optB88-vdW predicts that monoclinic Sc4SiGeTe2 (P2/m) has an average DOS within approximately ±0.2 eV of the Fermi level of 0.179 states/eV per atom.
HISS gives RhCoNi2Pt2 (P1) (on the lattice of RhCoNi2Ag2) an average DOS within approximately ±0.2 eV of the Fermi level of 0.326 states/eV per atom, a spin polarisation of the electronic states near the Fermi level of -31.85 % and a largest atomic spin magnetic moment of 2.430 Bohr magnetons.
GLLB-SC predicts that monoclinic B4SbAsP2 (Pm) has a CBM effective mass of 0.31 m₀.
r²SCAN+rVV10 predicts that tetragonal carbon diselenide (P42/mnm) (external pressure of 2 GPa) has a softest optical mode frequency at q = 0 (negative if unstable) of 51.19 1/cm.
HSE06 gives BaCrS2 (P4/nmm) (-1.5% biaxial strain in the (001) plane) a largest atomic spin magnetic moment of 3.543 Bohr magnetons.
PBEsol predicts that NiCuAl (Imma) has a density ρ of 6.744 g/cm3, a ⟨d_NN⟩ of 2.460 angstrom, an a of 4.598 angstrom, a cell parameter along the b axis of 4.827 angstrom, a cell length c of 6.622 angstrom and a Ni-site bond length averaged over the 6 nearest neighbours of 2.371 angstrom.
PBEsol0 predicts that rhombohedral Hf3Se5Te (R3) has a calculated E_gap of 1.52 eV.
optB86b-vdW predicts that NpPt2Ge2 (I4/mmm) (remark: not the ground state) has a total magnetic moment per atom of 0.78 μB/atom.